Within DFT-PBEsol, Sn-site Ge ($\mathrm{Ge_{Sn}}$) in Ag$_{5}$InSn in P4/mmm, #123 (on 1 of 4 sublattice sites) (remark: doubtful: it relaxed to a cell whose proportions differ from the given one's by over 8%) is found to have a density of states within about 0.4 eV of the Fermi level of 0.362 states/eV per atom. TaMo3C4 in Pm-3m was studied in MS-B86bl, where its density of states within about 0.4 eV of the Fermi level equals 0.536 states/eV per atom. Within GFN1-xTB (tight binding), Bi substituting for Ge (site 2 of 6) in Ge6Si5C in Pm (1 in 12) is found to have a density of states within about 0.4 eV of the Fermi level of 0.173 states/eV per atom. Mg-site Ag ($\mathrm{Ag_{Mg}}$) (14-fold site) in Mg$_{4}$Zn$_{3}$ in P6/mmm, #191 (on 1 of 24 sublattice sites) was studied in DFT-r2SCAN, where its density of states within about 0.4 eV of the Fermi level equals 0.298 states/eV per atom.